Simulation summary

Ba₃Pb₂O₃ (P4/nmm) was studied in r2SCAN+rVV10, where its rigidity modulus equals 23 GPa and its modulus of elasticity equals 62 GPa. Within DFT (r2SCAN), Y3NiPd (R3) is found to have a formation energy per atom of -0.50 eV atom⁻¹. Within r2SCAN+U+rVV10, Cu₄O₄N (P1̄) is found to have a mass density of 5.27 g cm⁻³ and a decomposition energy ΔEd (compound minus competing phases) of 122 meV/atom. Within HSE06+D3, BiScO₄ (P4/nbm) is found to have a computed band gap of 2.48 eV. Within DFT (r2SCAN), Ca4Al6O12(O2) (R3m) is found to have a self-trapping energy for holes of 1.64 eV, a self-trapped hole (STH) level above Ev of 3.21 eV and an O-centered hole polaron level depth of 3.21 eV. Ba₂LuAgO₃Te (P4/nmm) was studied in TASK, where its computed difference between the minimum direct gap and the fundamental gap with the TASK functional equals 0.00 eV. NbTeSeI₂ (P1) was studied in r2SCAN+D4, where its computed min. direct gap equals 1.00 eV. Within DFT (r2SCAN), Lu₁₆Ti₁₅TeO₅₆ (R3̄m) is found to have a mean atomic volume of 11.5 Å³/atom. Within DFT (r2SCAN), Tm₇P₃S₆ (P3̄1m) is found to have a mean atomic volume of 23.5 Å³/atom. Within r2SCAN+rVV10, Ge₁₃As₄Te₂ (Fd3̄m) is found to have a mean atomic volume of 24.3 Å³/atom. K₂MgSiS₄ (Fddd) was studied in r2SCAN+rVV10, where its incompressibility equals 21 GPa. Within DFT (r2SCAN), garnet-type La₃Sc₂Ga₃O₁₂ is found to have a rigidity modulus of 75 GPa and a modulus of elasticity of 193 GPa.